Computed values

Compound  Method  Remark  Result
In0.125Al0.625Ga0.25As0.25Sb0.75/In0.0625Ga0.9375Sb on Al0.8125Ga0.1875Sb(001)  HSE06+SOC  -  CBO (second layer − the first layer) -0.409 eV; VBO (first layer − the second layer) -0.351 eV; calculated band gap E_g of the first layer 1.20 eV; calculated band gap E_g of the second layer 0.442 eV
D022 WNi₃  r2SCAN meta-GGA  -  volume 11.6 Å³/atom
D03 LaMg₃(100) with a hexagonal Mg(101̄0) overlayer  r²SCAN+rVV10  -  ideal work of separation (W_sep) 1.55 J m-2; d_min (film–substrate) 2.88 Å; contact potential difference (CPD) 0.426 eV
film of orthorhombic Cr₃C₂(001) on brownmillerite Ca₂Al₂O₅(010)  r²SCAN+rVV10 with HSE06 band edges  this method failed a lab check: a barrier's change between two metals on one substrate  electron Schottky barrier 1.49 eV; hole Schottky barrier 3.80 eV
InₓGa₁₋ₓAs (x = 0.5)/MgS₁₋ₓTeₓ (x = 0.25) interface grown on In₀.₄₃₇₅Al₀.₅₆₂₅As(110)  HSE06+SOC  -  VBO (first layer − the second layer) 1.38 eV; calculated band gap E_g of the first layer 0.698 eV; calculated band gap E_g of the second layer 3.08 eV
Cmcm LaRh(111) on I41/amd YVO4(110)  r²SCAN+rVV10  -  d_min (film–substrate) 2.18 Å; interface dipole -1.58 eV
trigonal SrZn₂P₂(0001) with an orthorhombic LaOS(110) overlayer  r²SCAN+rVV10  -  ideal work of separation (W_sep) 0.730 J m-2; d_min (film–substrate) 2.04 Å; interface dipole -1.53 eV
α-CaF₂(110)/monoclinic AlNbO₄(201̄)  r²SCAN+rVV10 with HSE06 band edges  -  VBO (film − the substrate) -3.31 eV; CBO (film − the substrate) 1.07 eV
film of cubic ZrB₁₂(100) on orthorhombic Na₂S₅(011), lattice match 3  r²SCAN+rVV10 with HSE06 band edges  this method failed a lab check: a barrier's change between two metals on one substrate  electron Schottky barrier 1.08 eV; hole Schottky barrier 1.70 eV
β-Ga₂O₃/β-Al₀.₂₅In₀.₂₅Ga₁.₅O₃ interface grown on β-Ga₂O₃(010)  a dielectric-dependent hybrid+SOC  -  CBO (second layer − the first layer) 0.00390 eV; calculated band gap E_g of the first layer 5.04 eV; calculated band gap E_g of the second layer 5.02 eV
MoSeTe/MoTe₂ bilayer  r²SCAN+rVV10  -  binding energy per unit area 17.1 meV Å⁻²; vertical distance between the layers 3.92 Å; interface dipole -0.0443 eV
P-4m2 AlInP2(100) [zincblende (110)] on C2/m As2Te3(201)  r²SCAN+rVV10 with HSE06 band edges  -  VBO (film − the substrate) -0.424 eV; CBO (film − the substrate) 1.10 eV
Ba0.5Ca0.5Zr0.75Ge0.25O3/BiAl0.25Sc0.75O3 interface on a (001) AgNbO3 substrate  a dielectric-dependent hybrid+SOC  -  VBO (first layer − the second layer) -1.54 eV; calculated band gap E_g of the first layer 5.74 eV; calculated band gap E_g of the second layer 3.36 eV
tetragonal Na₃PaF₈(001) with a cubic ScPd₃(100) overlayer  r²SCAN+rVV10  -  d_min (film–substrate) 2.02 Å; interface dipole 3.14 eV
SiC(100) (F4̄3m) with a cubic SrTiO₃(100) overlayer, lattice match 2  r²SCAN+rVV10  -  d_min (film–substrate) 1.66 Å
I41/amd Sn(110) on I4/mmm TiH2(101), fit 2  r²SCAN+rVV10  -  ideal work of separation (W_sep) 1.22 J m-2; d_min (film–substrate) 2.30 Å; contact potential difference (CPD) 0.378 eV
Bi2Te2S on In2Se3-down  r²SCAN+rVV10  -  binding energy per unit area 13.1 meV Å⁻²; vertical distance between the layers 3.55 Å; interface dipole -0.0264 eV
cubic ZrMo₂(111) with a body-centered cubic Ta(111) overlayer  r²SCAN+rVV10  -  ideal work of separation (W_sep) 5.48 J m-2; d_min (film–substrate) 2.58 Å; contact potential difference (CPD) -0.766 eV
film of hexagonal Mg(101̄0) on HfO₂(011) (Pbca), lattice match 4  r²SCAN+rVV10 with HSE06 band edges  this method failed a lab check: a barrier's change between two metals on one substrate  electron Schottky barrier 1.03 eV; hole Schottky barrier 4.98 eV
Fd-3m YRh2(110) on Fd-3m LuRh2(110), fit 3  r²SCAN+rVV10  -  ideal work of separation (W_sep) 4.62 J m-2; d_min (film–substrate) 2.60 Å; contact potential difference (CPD) -0.123 eV
film of cubic BaMoO₃(100) on sulvanite-type Cu₃VSe₄(100)  r²SCAN+rVV10 with HSE06 band edges  this method failed a lab check: a barrier's change between two metals on one substrate  electron Schottky barrier 0.499 eV; hole Schottky barrier 1.20 eV
monoclinic NdPO₄(001)/chalcopyrite AgGaTe₂(101)  r²SCAN+rVV10 with HSE06 band edges  4f levels left out  VBO (film − the substrate) -3.58 eV; CBO (film − the substrate) 2.87 eV
monoclinic Ba₂TiO₄(101̄) with a face-centered cubic Rh(110) overlayer  r²SCAN+rVV10  this method failed a lab check: work of separation  ideal work of separation (W_sep) 1.51 J m-2
film of cubic LaMg(100) on tetragonal AgAlSe₂(101)  r²SCAN+rVV10 with HSE06 band edges  this method failed a lab check: a barrier's change between two metals on one substrate  electron Schottky barrier 0.502 eV; hole Schottky barrier 1.81 eV